{"formula": "amorphous C38Si62 (density 2.280 g/cm³)", "xc": "r2SCAN+rVV10", "remark": "a learned potential made the glass", "modulus of elasticity in tension [GPa]": 144.403, "mean nearest-neighbour bond distance [angstrom]": 2.032, "formation energy [eV per atom]": 0.317, "pressure P [GPa]": -6.190}
{"formula": "amorphous B45N29H26 at 2.031 g/cm³", "xc": "r2SCAN+rVV10", "remark": "a learned potential made the glass", "modulus of elasticity in tension [GPa]": 161.582, "mean coordination number": 3.760, "mean nearest-neighbour bond distance [angstrom]": 1.568, "formation energy [eV per atom]": -0.529, "pressure P [GPa]": 2.918}
{"formula": "amorphous B36Si64 (density 2.424 g/cm³)", "xc": "r2SCAN+rVV10", "remark": "a learned potential made the glass", "modulus of elasticity in tension [GPa]": 150.766, "mean coordination number": 4.597, "mean nearest-neighbour bond distance [angstrom]": 2.120, "formation energy [eV per atom]": 0.310, "pressure P [GPa]": 0.052}
{"formula": "amorphous B38C62 (at.%, density 3.042 g/cm³)", "xc": "r2SCAN+rVV10", "remark": "a learned potential made the glass", "modulus of elasticity in tension [GPa]": 570.392, "mean coordination number": 4.307, "mean nearest-neighbour bond distance [angstrom]": 1.595, "formation energy [eV per atom]": 0.510, "pressure P [GPa]": 24.865}
{"formula": "amorphous C9H10N9Si72 (density 2.497 g/cm³)", "xc": "r2SCAN+rVV10", "remark": "a learned potential made the glass", "modulus of elasticity in tension [GPa]": 141.662, "mean nearest-neighbour bond distance [angstrom]": 2.164, "formation energy [eV per atom]": 0.059, "pressure P [GPa]": 1.954}
{"formula": "amorphous H5Si95 (density 2.335 g/cm³)", "xc": "r2SCAN+rVV10", "remark": "a learned potential made the glass", "modulus of elasticity in tension [GPa]": 117.636, "mean nearest-neighbour bond distance [angstrom]": 2.344, "formation energy [eV per atom]": 0.256, "pressure P [GPa]": 1.939}
{"formula": "amorphous C53H19Si19O9 at 2.348 g/cm³", "xc": "r2SCAN+rVV10", "remark": "a learned potential made the glass", "modulus of elasticity in tension [GPa]": 172.458, "mean coordination number": 3.382, "mean nearest-neighbour bond distance [angstrom]": 1.673, "formation energy [eV per atom]": -0.093, "pressure P [GPa]": 2.540}
{"formula": "amorphous Si0.75N0.25 (density 2.448 g/cm³)", "xc": "r2SCAN+rVV10", "remark": "a learned potential made the glass", "modulus of elasticity in tension [GPa]": 140.778, "mean coordination number": 3.727, "mean nearest-neighbour bond distance [angstrom]": 2.122, "formation energy [eV per atom]": -0.269, "pressure P [GPa]": -1.869}